First-principles data

| Crystal | Space group | Functional | Calculated energy gap [eV] |
|---|---|---|---|
| cubic MoSCl | F-43m | optB88-vdW | 0.85 |